{"formula": "Ba2YHfO6", "sg": "Fm-3m", "case": "neutral O vacancy, 40-atom cell, from the pure elements", "xc": "DFT-r2SCAN", "remark": "doubtful", "formation energy [eV]": -0.2}
{"formula": "Pt5S4Se6", "sg": "P3m1, trigonal", "case": "neutral lithium interstitial defect (Li_i), 60 atoms per supercell, pure elements as reference", "xc": "r²SCAN+rVV10", "formation energy [eV]": -1.1}
{"formula": "La3Fe2Cu2Si4", "sg": "Immm", "case": "neutral Fe vacancy, 33-atom cell, from the pure elements", "xc": "DFT-r2SCAN", "formation energy [eV]": 0.8}
{"formula": "SrCaZnPAs", "sg": "Cmc2_1, orthorhombic", "case": "neutral phosphorus vacancy (V_P), 30 atoms per supercell, pure elements as reference", "xc": "DFT-HSE06", "remark": "doubtful: it includes the strain energy of another functional's geometry", "formation energy [eV]": 3.7}
{"formula": "YB", "sg": "Cmcm, orthorhombic", "case": "neutral hydrogen interstitial defect (H_i), 36-atom cell, B-rich growth conditions", "xc": "DFT-r2SCAN", "formation energy [eV]": -0.8}
{"formula": "Ga2AlAs3", "sg": "Cc", "case": "neutral As vacancy (site 2 of 3), 48-atom cell, from the pure elements", "xc": "DFT-r2SCAN", "remark": "doubtful", "formation energy [eV]": 3.7}
{"formula": "NiCuAl3", "sg": "P3m1, trigonal", "case": "neutral nickel vacancy (V_Ni), 30 atoms per supercell, pure elements as reference", "xc": "SevenNet-l3i5 (machine-learned potential)", "formation energy [eV]": 2.0}
{"formula": "Ge6STe5", "sg": "P1, triclinic", "case": "neutral tellurium-on-germanium antisite (Te_Ge) (site 5 of 6), 24 atoms per supercell, pure elements as reference", "xc": "rev-vdW-DF2", "remark": "doubtful: it includes the strain energy of another functional's geometry", "formation energy [eV]": 1.3}
{"formula": "MoAl2", "sg": "Cmcm, orthorhombic", "case": "neutral aluminum-on-molybdenum antisite (Al_Mo), 36-atom cell, Al-rich growth conditions", "xc": "DFT-r2SCAN", "formation energy [eV]": 0.4}
{"formula": "MgPd2Zn", "sg": "I4/mmm, tetragonal", "case": "neutral magnesium vacancy (V_Mg), 32 atoms per supercell, pure elements as reference", "xc": "PET-OMAD-S (machine-learned potential)", "formation energy [eV]": 2.1}
{"formula": "Li2BF5", "sg": "I4_1/amd, tetragonal", "case": "neutral fluorine vacancy (V_F) (4-fold site), 32 atoms per supercell, pure elements as reference", "xc": "r²SCAN-L", "remark": "doubtful: it includes the strain energy of another functional's geometry", "formation energy [eV]": 7.1}
{"formula": "Ge2C", "sg": "I4_1/amd, tetragonal", "case": "neutral germanium self-interstitial (Ge_i), 30-atom cell, C-rich growth conditions", "xc": "DFT-r2SCAN", "formation energy [eV]": 2.0}